Calculations on the 197Au Mössbauer effect in CuAgAuAl (F$\bar{4}$3m) with r2SCAN yield a gold quadrupole splitting Δ of 0.00 mm/s. Calculations on the 197Au Mössbauer effect in RhPdAuBi (F$\bar{4}$3m) with r2SCAN yield a gold quadrupole splitting Δ of 0.00 mm/s. Calculations on the 197Au Mössbauer effect in AuCr$_{4}$Se$_{8}$ (F$\bar{4}$3m) with r2SCAN yield a gold quadrupole splitting Δ of 0.00 mm/s. Calculations on the 197Au Mössbauer effect in Pd$_{2}$AuIn (Fm$\bar{3}$m) with r2SCAN yield a gold quadrupole splitting Δ of 0.00 mm/s. Calculations on the 197Au Mössbauer effect in YAgAuZn (F$\bar{4}$3m) with r2SCAN yield a gold quadrupole splitting Δ of 0.00 mm/s. Calculations on the 197Au Mössbauer effect in NbCo$_{4}$Au (F$\bar{4}$3m) with r2SCAN yield a gold quadrupole splitting Δ of 0.00 mm/s. Calculations on the 197Au Mössbauer effect in cubic AuNi4Tm (F-43m, #216) with r2SCAN yield a gold quadrupole splitting Δ of 0.00 mm/s. Calculations on the 119Sn Mössbauer effect in Mn$_{2}$Sn (Pnma) with r2SCAN yield a tin quadrupole splitting Δ of -0.73 mm/s, a zz component of the Sn electric-field-gradient tensor in its principal axis system of 8.77 ×10²¹ V/m² and a quadrupole asymmetry parameter for tin of 0.01. Calculations on the 197Au Mössbauer effect in CaAg$_{4}$Au (F$\bar{4}$3m) with r2SCAN yield a gold quadrupole splitting Δ of 0.00 mm/s. With r2SCAN, we obtain for the 197Au Mössbauer spectrum of MnPdAuIn (F-43m) a gold quadrupole splitting Δ of 0.00 mm/s. With r2SCAN, we obtain for the 197Au Mössbauer effect in Ni$_{4}$AuIn (F$\bar{4}$3m) a gold quadrupole splitting Δ of 0.00 mm/s. Calculations on the 197Au Mössbauer effect in MgAuZn$_{4}$ (F$\bar{4}$3m) with r2SCAN yield a gold quadrupole splitting Δ of 0.00 mm/s. Calculations on the 197Au Mössbauer effect in cubic AuNi4Er (F-43m, #216) with r2SCAN yield a gold quadrupole splitting Δ of 0.00 mm/s. With r²SCAN+rVV10, we obtain for the 197Au Mössbauer effect in Ba$_{2}$AuAs (Fm$\bar{3}$m) a gold quadrupole splitting Δ of 0.00 mm/s. With r2SCAN, we obtain for the 197Au Mössbauer spectrum of Hf3Au (Pm-3n) a gold quadrupole splitting Δ of 0.00 mm/s. Calculations on the 197Au Mössbauer effect in AuAsF$_{6}$ (F$\bar{4}$3m) with r2SCAN yield a gold quadrupole splitting Δ of 0.00 mm/s. With r2SCAN, we obtain for the 197Au Mössbauer effect in Ta$_{6}$RhAu (Pm$\bar{3}$) a gold quadrupole splitting Δ of 0.00 mm/s. With r2SCAN, we obtain for the 197Au Mössbauer effect in MgAuGe (F$\bar{4}$3m) a gold quadrupole splitting Δ of 0.00 mm/s. With r2SCAN, we obtain for the 197Au Mössbauer spectrum of Ba2Sr6Au (Fm-3m) a gold quadrupole splitting Δ of 0.00 mm/s. Calculations on the 197Au Mössbauer spectrum of Au2MnIn (Fm-3m) with r2SCAN yield a gold quadrupole splitting Δ of 0.00 mm/s. Calculations on the 197Au Mössbauer spectrum of MgNi4Au (F-43m) with r2SCAN yield a gold quadrupole splitting Δ of 0.00 mm/s. With r2SCAN, we obtain for the 197Au Mössbauer effect in cubic AuPd6Te (Fm-3m, #225) a gold quadrupole splitting Δ of 0.00 mm/s. With r2SCAN, we obtain for the 197Au Mössbauer effect in PdAuZnIn (F$\bar{4}$3m) a gold quadrupole splitting Δ of 0.00 mm/s. With r2SCAN, we obtain for the 197Au Mössbauer effect in ScCuAuGa (F$\bar{4}$3m) a gold quadrupole splitting Δ of 0.00 mm/s. With r2SCAN, we obtain for the 197Au Mössbauer effect in Y$_{4}$AuAl$_{12}$ (Im$\bar{3}$m) a gold quadrupole splitting Δ of 0.00 mm/s.